Computed values

exchange reaction MoCl4(g) + AlI3(g) → MoCl3I(g) + AlClI2(g) by ωB97X-D3(BJ) -> Mo-I distance (new bond in the first product) 2.54 Å, Mo-I Mayer bond order (new bond in the first product) 1.26, Hirshfeld charge on the Mo in the first product 0.54 e
single Co atom on freestanding pristine monolayer GaS, adatom at its adsorption site, supercell with 64 sheet atoms by r²SCAN+rVV10 -> highest filled level relative to the vacuum (on the atom's side) -5.31 eV, lowest empty level relative to the vacuum (on the atom's side) -4.04 eV
bare Cu2O(111) surface, surface Cu atom (bonded to O, and to Cl of the adsorbate; 0.6 Å below the adsorbate-free surface's top heavy atom) beside reacted HCl (split into Cl (on Cu) and H (on O)), adsorbed at an areal density of 0.81/nm² by r²SCAN ΔSCF on r²SCAN+rVV10 geometries (remark: its lab check passed, but had no case like this; another termination may be more stable; the surface is metastable, as it has a lower form; includes a rearrangement of the slab; its calibration, in a metal, may not carry over; other products may be lower; less sure for a transition metal in a compound) -> core-level Cu 2p3/2 binding energy (from the vacuum level of the adsorbate-free surface, calibrated to one measured line) 937.62 eV
gaseous Hf(SiCl3)Cl3, name: trichloro(trichlorosilyl)hafnium by B2GP-PLYP-D3(BJ)//ωB97X-D3(BJ) (remark: not checked against measurements) -> vertical ionization energy 9.82 eV, adiabatic ionization energy (the cation is rearranged) 8.53 eV, vertical electron affinity 1.44 eV, adiabatic electron affinity 1.88 eV, anion vertical detachment energy 2.49 eV
a-InGaZnO4 model prepared by cooling at 3 K/ps, O atom (bonded to 1 In and 3 Zn; 2.98 Å from the defect) at an O vacancy (charge +2; the missing O was bonded to 1 In, 1 Ga and 1 Zn; nearest metals Zn at 2.3 Å, Zn at 2.8 Å, Ga at 3.0 Å, Ga at 3.0 Å and In at 3.2 Å) by r2SCAN meta-GGA (remark: not checked against measurements; a learned potential made the glass; without the cell's charged background, about 0.2 eV higher per unit of positive charge; with the core hole its sign may differ) -> initial-state O 1s binding-energy shift (relative to its element's mean in the defect-free film) 0.48 eV, initial-state O 1s binding-energy shift (relative to the same atom without the defect) 0.25 eV
a-InGaO (In:Ga = 1:2), Ga atom (bonded to 4 O; to 5 O without the defect; 3.67 Å from the defect) at an O vacancy holding two H (charge +2; as one H on metal and a hydroxyl; the missing O was bonded to 4 Ga; nearest metals Ga at 1.8 Å, Ga at 2.0 Å, Ga at 2.2 Å, Ga at 2.2 Å and Ga at 3.3 Å) by LAK on r²SCAN geometries (remark: such values missed their lab check; a learned potential made the glass) -> quadrupole coupling C_Q of ⁷¹Ga -11.2 MHz
amorphous SiO2 with 4.1 OH per nm², band of the symmetric Si-O stretch of OH bonded to Si (mixed with the Si-O stretch of OH bonded to Si; motion of the slab's own bonds; one mode per cell), 1.5 nm² cell by rev-vdW-DF2 (remark: not checked against measurements; one small patch, and a learned potential made the glass) -> infrared intensity (per cell, field normal to the surface) 21 km/mol
Σ57 (871)[-111] symmetric tilt grain boundary in bcc W by r2SCAN meta-GGA (remark: this method missed its lab check) -> grain boundary energy 2.054 J/m², excess volume per area 0.21 Å
SiH3Cl adsorbed on Si-terminated Mo3Si(110) by detailed balance with unit sticking on optB88-vdW//rev-vdW-DF2 (remark: the same calculation in rev-vdW-DF2 missed its lab check on binding energies) -> log10 of the desorption rate constant in s⁻¹ (200 °C) 2.0, log10 of the desorption rate constant in s⁻¹ (300 °C) 4.6, log10 of the desorption rate constant in s⁻¹ (400 °C) 6.4
AlF + H → Al + HF (all species adsorbed on Ir(111)) by optB88-vdW//rev-vdW-DF2 (remark: this method puts whole depositions too far uphill) -> reaction energy (each species adsorbed separately) 2.47 eV
elementary step Al(CH3CH(CH2)CH3)2(Me-amd)* → Al(CH3CH(CH2)CH3)(Me-amd)* + CH3CH(CH2)CH3* over NiAl(110) with mixed Al/Ni termination, Me-amd: N,N'-dimethylacetamidinate by r²SCAN+rVV10//rev-vdW-DF2 (remark: this method puts whole depositions too far uphill) -> reaction energy (each species adsorbed separately) -0.27 eV
monoclinic HfO2 (P21/c), S on O's site, on the 4e site with 3 Hf + 1 O neighbours at a mean 2.19 Å by HSE06 hybrid DFT (remark: an unsure finite-size correction; the host's gap may be too narrow) -> transition level above valence band (+6/+4) 1.02 eV, transition level below conduction band (+6/+4) 4.66 eV
bare TiN(100) surface, surface Ti atom (bonded to 5 N, and to F of the adsorbate; 0.1 Å below the adsorbate-free surface's top heavy atom; one of 2 alike) beside intact adsorbed CF3COOH, adsorbed at an areal density of 0.86/nm² by RPBE ΔSCF on r²SCAN+rVV10 geometries (remark: its lab check passed, but had no case like this; its calibration, in a metal, may not carry over; at best metastable, as a reacted form is lower) -> core-level Ti 2p3/2 binding energy (from the Fermi level, calibrated to one measured line) 454.73 eV
wz-AlN:Zn,Ge with 8.33% Zn and 8.33% Ge as percentages of all cation sites, fully relaxed, single Al40Zn4Ge4N48 SQS by r²SCAN+rVV10 -> mean Born effective charge of N (perpendicular to c) -2.53 e, mean Born effective charge of N (along c) -2.68 e
wurtzite-phase AlN(0001) film with top and bottom MoSi2(110) electrodes shorted together, 8 cation planes thick, tetragonal MoSi2 strained to fit the film, abrupt single-domain model by PBEsol with a finer k-mesh on r²SCAN+rVV10 geometries (remark: the same calculation in r2SCAN+rVV10 missed its lab check; an electrode reconstructed; includes any change in the interface's bonding) -> change in the electron barrier on polarization switching (pointing away from the electrode minus toward it) 0.05 eV
step ScBr3(ad) + Al(ad) → ScBr2(ad) + AlBr(ad) on the Al/Sc termination of Al3Sc(111) by r²SCAN+rVV10//rev-vdW-DF2 (remark: this method puts whole depositions too far uphill) -> reaction energy (each species adsorbed separately) 0.77 eV
Si (Fd-3m), ordered alloy with C on 1 of 16 Si sites, electrically neutral F-43m cell of Si15C, tensile test along [111], fully relaxed apart from the imposed strain by DFT (PBEsol) (remark: the structure may change to another form before the highest stress) -> true tensile stress (at 22.5% tensile strain) 16.2 GPa
gaseous Te(iPr)F, name: fluoro(isopropyl)tellurium by ωB97M-V//ωB97X-D3(BJ) -> Te 5p share of the extra electron's orbital in the relaxed anion 75 %, F 2p share of the extra electron's orbital in the relaxed anion 16 %, share of the extra electron's orbital in the relaxed anion that lies outside the free atoms' occupied shells 5 %, root-mean-square radius of the extra electron's orbital in the relaxed anion 1.9 Å
amorphous phase of In-Ga-Zn-O with 10:1:1 cation stoichiometry, O atom (bonded to 3 In and 1 Zn; 2.80 Å from the defect) at interstitial H (charge +1; as a hydroxyl; nearest metals Zn at 2.2 Å, In at 2.6 Å, In at 2.7 Å, In at 2.8 Å and In at 2.9 Å) by r2SCAN meta-GGA (remark: such values missed their lab check; a learned potential made the glass) -> quadrupole coupling C_Q of ¹⁷O -2.33 MHz, field-gradient asymmetry η 0.54
Cl substituting for W at the coincidence interface of tetragonal WSi2(110) with Si-terminated 3C-SiC(111), solute at the most compressed of the W sites, 0.71 nm² of interface per solute, matching 4:9 surface unit cells, rotated 0.2°, SiC at -1.7% and -2.5% strain by r2SCAN meta-GGA (remark: not checked against measurements; an idealized interface, with no sites tried inside the SiC) -> segregation energy from a substitutional site in bulk WSi2 (negative if bound) -2.62 eV
vacancy-compensated Lu-doped HfO2 (monoclinic, P21/c) with 18.8% Lu on cation sites and 4.69% vacancies on O sites, fully relaxed, single Hf26Lu6O61 SQS by DFT (PBEsol) (remark: not checked against measurements) -> shortest edge of the pseudocubic cell 5.159 Å, middle edge of the pseudocubic cell 5.182 Å, longest edge of the pseudocubic cell 5.305 Å
amorphous In-Ga-Zn oxide (In:Ga:Zn = 2:2:1), O atom (bonded to 1 In and 2 Zn at 1.91 to 2.11 Å), defect-free, quenched sample 3 by r²SCAN with semicore states (remark: such values missed their lab check; a learned potential made the glass) -> quadrupole coupling C_Q of ¹⁷O 4.86 MHz
HfSi2 (Cmcm), Si_i defect by PBEsol + dilute-defect thermodynamics (remark: not checked against measurements) -> effective formation energy at low temperature (stoichiometric crystal) 3.59 eV
bare copper(111), bis(cyclopentadienyl)cobalt adsorbed on a full inhibitor layer of acetylacetone (enol) (bound by Hacac → C5H7O2* + ½ H2; 2.7 per nm²), in-plane cell area 1.48 nm², pressure of the gas 10 Pa by transition-state theory on r²SCAN+rVV10 (remark: not checked against measurements; the inhibitors move aside, over an unknown barrier; with estimated vibrations) -> log10 of the equilibrium fractional coverage by the intact molecule, ignoring reactions (250 °C) -6.4
polar orthorhombic (Pca21) ZrO2 with Sc on 6.25% of the cation sites and compensating vacancies on 1.56% of the O sites, one Zr30Sc2O63 quasi-random supercell as a single-domain (111) film, equibiaxial strain of +2%, Voigt axes set with 1 on the long axis and 3 on the polarization vector counted from the fluorite structure by r2SCAN meta-GGA (remark: not checked against measurements) -> piezoelectric constant d33,f of a clamped film (along its normal) 1.23 pm/V
an isolated pair of neutral Al and Te atoms, lowest electronic state found, classical scattering by the repulsive part of the potential, by centre-of-mass energy by scalar-relativistic ωB97M-V (remark: not checked against measurements) -> momentum-transfer cross section (at 100 eV) 4.01 Å², momentum-transfer cross section (at 300 eV) 2.37 Å², momentum-transfer cross section (at 1000 eV) 1.21 Å², momentum-transfer cross section (at 3000 eV) 0.572 Å²
gaseous Mo(Me-amd), name: (N,N'-dimethylacetamidinato)molybdenum by ωB97X-D3(BJ) -> zero-point energy 3.571 eV
the reaction SiN* → N* + Si* on Si-terminated CoSi2(111) by r²SCAN+rVV10//rev-vdW-DF2 (remark: the same calculation in rev-vdW-DF2 missed its lab check; the surface itself rearranges) -> activation barrier from the adsorbed reactant 1.51 eV
polar dissociation of an isolated RuO2 molecule to RuO⁺ and O⁻ by electron impact by PBE0-D3(BJ)//ωB97X-D3(BJ) (remark: not checked against measurements; a ground state's spin is unsure) -> thermochemical threshold energy at 0 K 12.40 eV
H interstitial in amorphous In-Ga-Zn-O (In:Ga:Zn = 2:3:1), H bound to a pair of Ga atoms at distances of 1.62 and 1.94 Å, q = -1, no O closer to H than the one at 2.53 Å by r2SCAN meta-GGA (remark: a learned potential made the glass; this method's wavenumbers just missed their lab check) -> highest harmonic wavenumber of H 1712 cm-1, Bader charge of H -0.48 e
the reaction Si3H8* + Cl* → SiH3SiH2SiH2* + HCl* on Si-terminated NbSi2(10-12) by RPBE//rev-vdW-DF2 (remark: a lower path, on which other bonds change too, may exist) -> activation barrier from the separately adsorbed reactants 1.83 eV
free-standing (110)-cut slab of CaF₂-type CeO2 (Fm-3m) containing 9 cation planes, clean surface by r²SCAN+rVV10 (remark: the same calculation in HSE06 missed its lab check; the k-mesh can miss a band edge) -> ionisation energy (from the bulk band edge, mean of both faces) 5.50 eV